Simulation summary

Crystal  System  Functional  Remark  Energy relative to the bulk rutile (P42/mnm) phase and free NH3 and H2O at 0 K [meV per cation]  Bulk energy difference ΔE (parent crystal minus P42/mnm rutile) [meV per cation]
brookite TiO2(100) (Pbca, free-standing slab, 6 cation layers)  indexing cell 9.2 Å × 5.4 Å × 5.1 Å, O-to-NH substitution density of 1 per 28 Å² per side  HSE06 on r²SCAN+rVV10 geometries  not checked against measurements; these methods wrongly put other TiO2 phases below rutile  430.2  -41.7